- CH₃CHC(O)CHCHCCH* + O* → CH₂CHC(O)CHCHCCH* + OH* on Mo(110): harmonic transition-state theory on r2SCAN+rVV10//rev-vdW-DF2 (remark: the same calculation in rev-vdW-DF2 missed its lab check on barriers) log10(kf/s⁻¹) at 200 °C, per site at unit coverages -1.9, log10(kf/s⁻¹) at 300 °C, per site at unit coverages 0.6, log10(kf/s⁻¹) at 400 °C, per site at unit coverages 2.4, log10 of the reverse rate constant in s⁻¹ at 300 °C, per site at unit coverages 5.0
- formation of C* and O* from CO* on the Ru(101̄5) facet with O preadsorbed at an areal density of 14.8 nm⁻², 1.35 nm² cell: harmonic transition-state theory on rev-vdW-DF2 (remark: this method missed its lab check on clean surfaces' barriers; the barrier may be too high, as the path starts above the reactants' lowest state; the surface itself rearranges; the layer rearranges into a higher form than its reference, and a lower one may exist; the search may have missed a lower arrangement of the layer) log10 of the forward rate constant in s⁻¹ at 200 °C -22.7, log10 of the forward rate constant in s⁻¹ at 300 °C -16.7, log10 of the forward rate constant in s⁻¹ at 400 °C -12.4, log10(sr) at 300 °C, with sr the reactive sticking coefficient without blocking by the layer -22.6